| Crystal | System | Method | Mean Mn-C bond length [Å] | Mean Fe-C bond length [Å] | Mean Fe-Mn bond length [Å] | Shortest intermolecular O-C contact [Å] | Shortest intermolecular O-O contact [Å] | Shortest intermolecular C-C contact [Å] |
|---|---|---|---|---|---|---|---|---|
| crystalline FeMn<sub>2</sub>(CO)<sub>14</sub> | molecular crystal, space group C2/m, Z = 2 in the primitive cell | rev-vdW-DF2 | 1.831 | 1.795 | 2.807 | 3.04 | 2.83 | 3.47 |